rVV10 gives a sheet of alpha-SnO (P4/nmm) (2 layers) an ionization potential of 4.72 eV. In the lab, SnO (P4/nmm) shows an ionisation energy of 4.65 eV (film, p-type, measured in air, photoelectron spectroscopy in air). DFT (PBEsol) gives a (11-20)-oriented surface of ordered Cd0.5Zn0.5Se0.5Te0.5 (P3m1) (8.5 Å thick layer) an ionization potential of 5.47 eV. DFT (r2SCAN) predicts that the (10-10) surface of Al5InN6 (P31m) (9.6 Å film) has an ionization potential of 6.26 eV. DFT (PBEsol) gives the (10-10) surface of LiIO3 (P63) (18.7 Å film) an ionization potential of 6.46 eV. DFT (PBE) gives the (0001) surface of alpha-Al2O3 (R-3c) (4.4 Å film) an ionization potential of 5.54 eV. DFT-LDA predicts that a (010)-oriented surface of NaCdSb (Pnma) (11.8 Å thick layer) has an ionization potential of 4.13 eV. HSE06@PBE predicts that a two-dimensional (2D) nanosheet of WSSe (remark: doubtful) has an ionization potential of 6.02 eV. DFT (PBEsol) gives a (110)-oriented surface of zinc-blende HfC (F-43m) (10.6 Å thick layer) an ionization potential of 3.21 eV.